compound, space group, case, functional, remark, result
Zr_i in amorphous WSi2, -, "optimized from starting points in the largest free-volume pockets, avg. over sites", RPBE on r²SCAN geometries, the same calculation in r2SCAN missed its lab check; a learned potential made the glass; the glass settled further at some sites; single hops understate the barrier to diffusion, minimum single-hop barrier 1.52 eV; solution energy at the transition state of the lowest-barrier hop (bulk Zr reference) 0.42 eV
"GaN with dual cation substitution by Ca (16.7%) and Sn (16.7%) in the layered-hexagonal (h-BN-type) phase, layers held planar", -, "fully relaxed, single Ga32Ca8Sn8N48 SQS", DFT (PBEsol), not checked against measurements, a-axis lattice constant 3.497 angstrom; lattice constant c 4.698 angstrom
Ca-Ti co-doped wurtzite Al0.67Sc0.33N with 8.33% Ca and 8.33% Ti on the cation sites, -, "fully relaxed, single Al24Sc16Ti4Ca4N48 SQS", HSE06 hybrid DFT, -, longitudinal acoustic velocity along c (open circuit) 8.09 km/s
"Pt(CH2CHCH2)2* → Pt(CH2CHCH2)(CH2CHCH)* + H* elementary reaction on Si-terminated PtSi ((011) facet, axes b < a < c) with an I precoverage of 5.7 per nm²", -, slab cell with a surface area of 1.58 nm², harmonic transition-state theory on RPBE//rev-vdW-DF2, "only an estimate, as no saddle converged; may be too fast, as any rise to the separated fragments isn't counted", "log10 of the reactive sticking coefficient at 300 °C, neglecting site blocking by the layer -37.4"
"In-Ga-Zn oxide (amorphous, 2:1:3 metal atomic ratio)", -, "O atom (bonded to 2 In and 2 Zn; 3.05 Å from the defect) at an O vacancy holding one H (charge +1; as H on metal; the missing O was bonded to 4 In; nearest metals In at 2.1 Å, In at 2.2 Å, In at 2.4 Å, In at 2.7 Å and Zn at 3.0 Å)", r2SCAN meta-GGA, "such values missed their lab check; a learned potential made the glass; the sign means little, as η is near 1", oxygen-17 quadrupolar coupling C_Q 2.56 MHz; electric-field-gradient (EFG) asymmetry η 0.92
Al(111) (clean surface), -, "O atom (bonded to C and Si, and to Al of the surface) of intact adsorbed Si(OEt)4, adsorption density 0.91 nm⁻²", r²SCAN on r²SCAN+rVV10 geometries, -, "Bader atomic charge q(O) in the electronic ground state -1.44 e; O Bader charge (core-hole state, incl. hole charge) -0.87 e; change in adsorbate Bader electron population from the ground state to the core-hole state (overestimates electron transfer) 0.37"
Mo2C (molybdenum hemicarbide), "Pbcn, no. 60", "Cl_{i}, in equilibrium with Cl2 at 1 bar, compound phases excluded", r2SCAN meta-GGA, "not checked against measurements; the lowest interstitial has a host atom off its site, which may take a high barrier to reach; in the undisturbed crystal it would dissolve less, bind to vacancies more strongly and perhaps move faster", log₁₀ solubility of Cl (Cl/host atomic ratio) at 100 °C -71.5; log₁₀ solubility of Cl (Cl/host atomic ratio) at 400 °C -41.9; log₁₀ solubility of Cl (Cl/host atomic ratio) at 800 °C -28.1
hydroxylated monoclinic ZrO2 (-111) with a bridging OH density of 4.5 nm⁻², -, "reaction O-Zr(OtBu)3* + H2O → O-Zr(OH)(OtBu)2* + tBuOH (co-reactant's ligand exchange; following O-H* + Zr(OtBu)4 → O-Zr(OtBu)3* + tBuOH; the grafted Zr is bonded to two O of the surface), A_cell = 1.33 nm²", r²SCAN+rVV10, -, "vacuum-referenced highest occupied level of the reacted slab once any volatile product has desorbed -6.01 eV; vacuum-aligned lowest empty level of the slab after reaction and purge of any gaseous product -1.61 eV; μ_after − μ_before for the surface in this step (per cell, outward component, without any gaseous product) -0.01 e Å"
zincblende zinc monoselenide, "F-43m, no. 216", "Al_{Zn}-Li_{Zn}, charge 0, Cs symmetry, local vibrational mode: the 3rd highest of 6, shared by the defect's Al and Li", PBEsol at r²SCAN's lattice, -, harmonic frequency calculated in the 64-atom host supercell with one k-point 361 1/cm
4H-carborundum, "P63mc, no. 186", "Mg_{Si}-O_{i}, 4H polytype, charge -1, spin 1/2, on the quasi-cubic site of Si, about Cs symmetry, nucleus: Si with 1 O at 1.63 Å and 3 C at 1.84 to 1.85 Å, 2.63 Å from the atom with the most spin", DD-PBE0 on HSE06 geometries, -, integrated spin magnetization in the atom's Voronoi volume 0.015 electrons
Ru (elemental ruthenium), "P63/mmc, no. 194", "ordered substitutional alloy with Be occupying 1/16 of the Ru sites, charge-neutral Ru15Be cell with P-6m2 symmetry, under [0001] uniaxial tensile stress, remaining stresses zero", RPBE, -, true stress σ at a tensile strain of 15% 29.7 GPa; true stress σ at a tensile strain of 17.5% 28.4 GPa
oxygen vacancy with 2 incorporated hydrogen atoms near the interface of amorphous ZrO2 on amorphous Al2O3, -, 0.1 Å from interface 1 on the amorphous Al2O3 side, HSE06 hybrid DFT, one site in one model; a nearby site is lower; a lower state of another sort isn't counted; this method missed its lab check, defect level (+2/0) above EV of a-ZrO2 3.54 eV
gas-phase reaction Fe(iPr-amd)3 + H2O → Fe(OH)(iPr-amd)2 + HiPr-amd, -, "iPr-amd: N,N'-diisopropylacetamidinato", transition-state theory on r²SCAN-D4//PBE0-D3(BJ), not checked against measurements; a ground state's spin is unsure; the barrier from the reactants' complex may be much higher, common logarithm of the pseudo-unimolecular rate constant in s⁻¹ at 200 °C with the co-reactant at 100 Pa 0.1; common logarithm of the pseudo-unimolecular rate constant in s⁻¹ at 300 °C with the co-reactant at 100 Pa 0.3; common logarithm of the pseudo-unimolecular rate constant in s⁻¹ at 400 °C with the co-reactant at 100 Pa 0.5
rutile germanium(IV) oxide, "P42/mnm, no. 136", Pd_{i}, DD-RSH-CAM, a lower state may be missing; less sure for a partly filled d or f shell; the host's gap may be too wide; this method missed its lab check, (0/+1) defect level above the top of the valence band 4.35 eV; (0/+1) defect level below the bottom of the conduction band 0.84 eV
"Cu-on-Mo substitution at the tetragonal-MoSi2(110)/3C-SiC(111) coincidence interface, Si-terminated on the SiC side", -, "areal solute density 1/0.71 nm⁻², commensurate 4:9 surface cells, θ = 0.1°, ε(SiC) = -2%, -2.3%", RPBE, "the same calculation in r2SCAN missed its lab check; an idealized interface, with no sites tried inside the SiC", "Rice-Wang strengthening energy per solute atom (positive = strengthening, negative = embrittling), solute remaining on the MoSi2 surface -0.82 eV"
O substituting for N at the Σ3 (112)[1-10] symmetric tilt grain boundary in rock-salt TiN, -, 0.88 nm² per solute atom, r2SCAN meta-GGA, not checked against measurements, "Rice-Wang embrittlement energy per solute atom, signed negative for embrittlers and positive for cohesion enhancers, solute at its lowest-energy site on either fracture surface -0.81 eV; ΔW_sep per unit area with the solute on its preferred fracture surface, at the most stable site -0.15 J m-2; segregation energy at the free surface for the solute in its preferred site on either fracture surface, zero at a substitutional site in bulk TiN (negative = segregates) -1.53 eV"
Ga2O3 (gallium sesquioxide), "C2/m, no. 12", "cleavage along a (100) plane decorated with H interstitials, β-Ga2O3-type structure, b < c < a, β = 104°, 11.29 H/nm² (2 per primitive surface cell), charge-neutral cell, cleaved between atomic planes 1.83 Å apart, O-terminated on both faces", r2SCAN meta-GGA, not checked against measurements; the guests' form in the crystal is probably only metastable, segregation energy per H atom from the bulk to the relaxed fracture surface (negative for an embrittler) -0.92 eV; relative shift of the relaxed separation work from the pure-crystal value -121.8 %; relaxed cleavage energy (sum over both faces) -0.299 J m-2
CN adsorbed on Si-terminated Mo3Si(110) with 17.7 × 10¹⁴ atoms/cm² of predeposited Si, -, slab cell with a surface area of 1.35 nm², rev-vdW-DF2, the surface itself rearranges; the search may have missed a lower arrangement of the layer, adsorbate net charge from Bader charge analysis -3.05 e; work-function difference between the surface with and without the adsorbate -0.05 eV; highest harmonic vibrational frequency of the adsorbate 974 1/cm
β-Si3N4, P63/m, "Ir on Si's site, charge -2, spin 1/2, about C1 symmetry, nucleus: Si with 4 N at 1.66 to 1.78 Å, 2.78 Å from the atom with the most spin", HSE06 hybrid DFT, the ground state is unsure, integrated spin magnetization in the atom's Voronoi volume 0.032 electrons; s-orbital spin population in the atom's PAW sphere -0.001 electrons; l = 1 component of the spin population in the atom's PAW sphere 0.002 electrons; d-orbital spin population in the atom's PAW sphere 0.008 electrons
"Pca21-phase HfO2 with calcium on 3.12% of its cation sites, 1.56% of its O sites vacant to compensate and a further 3.12% vacant without compensation", -, "stress-free, single Hf31CaO61 special quasirandom structure, collective polarization reversal through the nonpolar tetragonal intermediate", r2SCAN meta-GGA, not checked against measurements, "energy offset of the reversed-polarization state from the starting state, without dopant migration 27.4 meV per formula unit; Psp (half the switching charge along c) 47.2 μC/cm2"
zircon-type ZrSiO4, -, "Al_{Si}-F_{O}, charge -1, spin 1/2, about Cs symmetry, nucleus: O with 1 Si at 1.62 Å and 2 Zr at 2.14 to 2.27 Å, 2.27 Å from the atom with the most spin", r²SCAN on HSE06 geometries, -, ¹⁷O NQCC -2.89 MHz; integrated spin magnetization in the atom's Voronoi volume 0.006 electrons
"N_2O≡Si• dangling bond with added Cl, near the Si2N2O/Si(001) interface", -, 3.4 Å from interface 2 on the amorphous Si2N2O side, HSE06 hybrid DFT, "one site in one model; the site was built around H, so may be tight; a lower structure may be missing; not checked against measurements", "passivation energy E_pass vs. molecular Cl2 (EF = Ev + Eg/2 of Si, exothermic if negative) 0.06 eV; reaction energy ΔE of defect + HCl → passivated defect + 1/2 H2 (Fermi level at Si midgap, negative when exothermic) 1.04 eV"
perovskite BaZrO3 with 1 Bi and 1 Li both substituting for Ba per 8 formula units, -, "lowest-energy configuration found, zero stress, SG P4mm, pseudocubic a ≤ b ≤ c, single-domain, 0 K, strain held fixed", r²SCAN+rVV10 with PBEsol's Born charges and ε∞, "this method missed its lab check; the cell is polar, so this may be a frozen ferroelectric's response", isotropic average of the static dielectric tensor 33.2; static k-value in the a direction 34.2; static κ along the b axis 34.2; εc(0) 31.2
"indium gallium oxide (amorphous, 3 In per 1 Ga)", -, "O atom (bonded to 4 In; 2.86 Å from the defect) at interstitial H (charge -1; as H on metal; nearest metals In at 1.8 Å, In at 2.1 Å, In at 2.8 Å, In at 2.9 Å and In at 3.5 Å)", HSE06 on r²SCAN geometries, such values missed their lab check; a learned potential made the glass; usually not the lowest form at this charge, oxygen-17 quadrupolar coupling C_Q 1.96 MHz
dissociation of adsorbed HCOOH to adsorbed COOH and H on Mo(110) with 2.3 preadsorbed acetylacetonate ligands per nm², -, "1.75 nm² cell, acac: acetylacetonate", harmonic transition-state theory on RPBE//rev-vdW-DF2, "the layer has a lower arrangement that the search missed; the saddle is mainly another motion than the bond's breaking; the reactant is unbound in this method, so this means little", "200 °C forward rate constant, log10(k/s⁻¹) 13.0; 300 °C forward rate constant, log10(k/s⁻¹) 13.1; 400 °C forward rate constant, log10(k/s⁻¹) 13.1"
non-crystalline SiC hydrogenated to 42 at.% H (cell formula Si40C44H60), -, "reaction Si-Si + HBr → Si-Br + H-Si of one molecule with one Si-Si bond, at one 2.39 Å bond picked for a low transition state, for a low product and as typical, with the attacked Si bonded to 2 C and 2 Si, and the leaving Si to 1 H, 2 C and 1 Si at angles of 98°, 116° and 116° to the bond", rev-vdW-DF2 on r²SCAN+rVV10 geometries, not checked against measurements; the glass is a bond-switching model, encounter complex energy relative to the infinitely separated molecule and glass 0.52 eV
polar Pca2₁ ZrO2 with cation-site fractions of 3.12% Ge and 3.12% Ti, -, "zero pressure, single Zr30GeTiO64 SQS realization, uniform (no nucleation or domain walls) switching via Pbcm with through-plane O displacement past the cations", r²SCAN+rVV10, this method missed its lab check; real films switch at far lower fields, "forward intrinsic coercive field (maximum-slope estimate from the switching path) 14.5 MV/cm; intrinsic coercive field for backward switching, from the steepest slope of the energy path 14.6 MV/cm"
H transfer from adsorbed SiHCl2 to the Ni/Si-terminated NiSi(010) surface (unit cell with b < a < c) to give SiCl2* and H*, -, -, RPBE//rev-vdW-DF2, -, activation energy (Ea) relative to the adsorbed reactant state 0.26 eV
free-standing (-111) slab of monoclinic (P21/c) Hf0.5Zr0.5O2 with 6 cation layers, -, "plane-by-plane Hf–Zr alternation, no passivation, In_Hf ×2 and V_O ×1 per 44 Å², dopants in the second cation plane", r²SCAN+rVV10, not checked against measurements; includes a move of the O vacancy to the surface, "doping energy per In atom, bixbyite In2O3 source and m-HfO2 sink 0.711 eV per In; doping-induced shift of the dopant-side vacuum level relative to the far-side vacuum level -0.74 eV"
"gallium zinc oxide (amorphous, 5 Ga per 1 Zn)", -, "Ga atom (bonded to 4 O; 3.89 Å from the defect) at an O vacancy (charge +2; the missing O was bonded to 2 Ga and 2 Zn; nearest metals Ga at 2.2 Å, Ga at 2.4 Å, Zn at 2.5 Å, Zn at 2.8 Å and Ga at 3.4 Å)", r2SCAN meta-GGA, "not checked against measurements; a learned potential made the glass; without the cell's charged background, about 0.2 eV higher per unit of positive charge; with the core hole its sign may differ", initial-state gallium 1s core-electron binding energy minus its mean value in the film without defects 0.36 eV; initial-state Ga 1s core-level shift (CLS) from the same atom's binding energy in the pristine structure -0.04 eV
"In-Ga-Zn oxide (amorphous, 2:3:1 metal atomic ratio)", -, "O atom (bonded to 1 Ga and 3 Zn; 3.07 Å from the defect) at interstitial H (charge -1; as H on metal; nearest metals Zn at 1.7 Å, Zn at 2.0 Å, In at 2.4 Å, In at 2.8 Å and Ga at 3.6 Å)", HSE06 on r²SCAN geometries, such values missed their lab check; a learned potential made the glass; usually not the lowest form at this charge; includes a lasting rearrangement of the glass, oxygen-17 quadrupolar coupling C_Q -2.13 MHz
Al(EtCp)I adsorbed on Al-terminated NiAl(100), -, -, rev-vdW-DF2, "an adsorbate's ring lies on the surface, and has nearly left its metal", "shortest bond between an Al atom of the adsorbate and an Al atom of the surface 2.54 angstrom; shortest interfacial C–Al bond, adsorbate C to surface Al 2.03 angstrom; shortest interfacial I–Al bond, adsorbate I to surface Al 2.84 angstrom; longest C–C bond in the adsorbed species 1.57 angstrom; intra-adsorbate Al–C bond length 1.99 angstrom; intra-adsorbate Al–I bond length 2.74 angstrom"